Task: estimate the DFT-PBEsol result for trigonal Hg<sub>2</sub>SSe [P3m1].
Answer: volume 27.1 Å³/atom

Q: What does PBE+D3(BJ) give for monoclinic W<sub>2</sub>Se<sub>3</sub>S [Cm] (+3% equibiaxial strain in (100))?
A: The maximum first-shell Se–neighbour separation r<sub>max</sub> is 2.565 Å and the strain along the (100) plane normal is -1.663 %.

Experiment gives SrTiO3 (phase not stated) an electron mass of 4.9 m_e (5.3e+20 carriers per cm³, 4.2 K, density-of-states, all ellipsoids, n-type hydrogen-reduced, magnetic susceptibility).
Task: estimate the DFT-r2SCAN result for SrTiO3 [P4mm] (+1.6% biaxial strain in the (001) plane, other dimensions held).
Answer: conduction-band effective mass 0.64 m₀

Task: estimate the DFT-PBEsol result for CeGa2 [P6/mmm].
Answer: volume 21.2 Å³/atom

Task: estimate the Stillinger-Weber (force field) result for trigonal Zn<sub>3</sub>S<sub>2</sub>Se [P3m1] (+2.4% equibiaxial strain in (0001)).
Answer: ΔE vs. the undeformed cell 9.743 meV atom⁻¹ and average in-plane stress (tensile positive) 3.140 GPa

Task: estimate the DFT-PBEsol result for FeCo3 [Cmmm].
Answer: density of states within about 0.2 eV of the Fermi energy 1.057 states/eV per atom, Fermi velocity averaged over the Fermi surface 2.917 10⁵ m/s, electron spin polarization in an energy window around E<sub>F</sub> -55.71 % and largest single-site spin moment (m<sub>max</sub>) 2.437 μ_B

Q: What does DFT-PBEsol give for CsCl-type ZrCu (remark: without LO-TO splitting)?
A: The highest-frequency Γ mode without LO–TO splitting is 160 cm-1.

Task: estimate the DFT-PBE result for monoclinic TiMo<sub>2</sub>NiSi<sub>4</sub> [Pm] (-3% uniaxial strain parallel to [100]).
Answer: unit-cell edge length a 4.624 Å, lattice constant b 4.390 Å, lattice constant c 5.426 Å, density 6.233 g/cm³, nearest-neighbor distance averaged over all atoms 2.413 Å and min. Ni–1NN distance 2.290 Å